At the PBEsol level, rutile-type rhodium dioxide shows a density of states N(E) averaged over approximately E_F ± 0.4 eV of 0.561 states/eV per atom.
At the PBEsol level, TaIn3 (space group P4/mmm) shows a density of states N(E) averaged over approximately E_F ± 0.4 eV of 0.509 states/eV per atom.
According to r2SCAN, CuAuAgSn (space group F-43m) has a density of states N(E) averaged over approximately E_F ± 0.4 eV of 0.233 states/eV per atom and a ΔE_mix vs. Fm-3m Cu2AgSn and Fm-3m Au2AgSn of 34.06 meV per atom.
According to r2SCAN+D3(BJ), SnSi2 (space group P3m1) has a density of states N(E) averaged over approximately E_F ± 0.4 eV of 0.073 states/eV per atom.
According to LDA, CaTaFe4 (space group F-43m) has a density of states N(E) averaged over approximately E_F ± 0.4 eV of 0.991 states/eV per atom, a spin polarization near the Fermi level of -7.19 % and a max. atomic spin moment m_s of 1.488 μB.
According to LDA, Ga_Sn (site 3 of 5) in CuSn5O6 (space group P4mm) (10% Ga) has a density of states N(E) averaged over approximately E_F ± 0.4 eV of 0.175 states/eV per atom.
At the PBE level, MAX-phase niobium gallium carbide shows a density of states N(E) averaged over approximately E_F ± 0.4 eV of 0.394 states/eV per atom.
At the LDA level, Zn_Ga in hexagonal gallium telluride (1 in 16) shows a density of states N(E) averaged over approximately E_F ± 0.4 eV of 0.095 states/eV per atom.
According to PBE, neutral v_Si (9-fold site) in PtCo2Si6 (space group Immm) (36-atom cell) has a density of states N(E) averaged over approximately E_F ± 0.4 eV of 0.350 states/eV per atom.
At the PBE level, AgIn5S8 (space group F-43m) shows a density of states N(E) averaged over approximately E_F ± 0.4 eV of 0.043 states/eV per atom.
According to PBEsol, neutral Hf_Ti (site 2 of 2) in HfTi2WSi8 (space group Pm) (24-atom cell) has a density of states N(E) averaged over approximately E_F ± 0.4 eV of 0.379 states/eV per atom.
According to r2SCAN, neutral v_Cu (next to 8 Al) in IrCu5Al6 (space group Pmmm) (24-atom cell) has a density of states N(E) averaged over approximately E_F ± 0.4 eV of 0.221 states/eV per atom.
At the PBE level, neutral C_i in Pt4GeSi3 (space group Pm) (32-atom cell) shows a density of states N(E) averaged over approximately E_F ± 0.4 eV of 0.246 states/eV per atom.
According to SCAN, CoNi4AlSi4 (space group Cmmm) has a density of states N(E) averaged over approximately E_F ± 0.4 eV of 0.343 states/eV per atom.
According to PBEsol, neutral v_Mn in manganese diboride (space group P6/mmm) (24-atom cell) has a density of states N(E) averaged over approximately E_F ± 0.4 eV of 0.322 states/eV per atom, a spin polarization near the Fermi level of 19.09 %, a total spin moment m_s of the cell of 3.643 μB and a max. atomic spin moment m_s of 2.247 μB.
According to PBE, ZrTiC2 (space group R-3m) has a density of states N(E) averaged over approximately E_F ± 0.4 eV of 0.168 states/eV per atom.